r²SCAN gives B on Si's site next to Sc on Si's site in 4H-SiC (P63mc) (4H polytype, charge 0, on the Si site with 4 C at 1.88 to 1.89 Å) a net Bader charge of one carbon atom located 1.4 Å from the centre of the defect of -1.97 e, a net Bader charge of one carbon atom located 2.2 Å from the centre of the defect of -2.60 e, a net Bader charge of one carbon atom located 2.3 Å from the centre of the defect of -2.60 e, a C Bader charge averaged over 2 atoms located 2.6 Å from the center of the defect of -2.60 e, a net Bader charge of one silicon atom located 2.6 Å from the centre of the defect of 2.73 e and a Bader charge of one Si atom 2.7 Å from the defect center (lower value of the 2 types at that distance) of 2.64 e.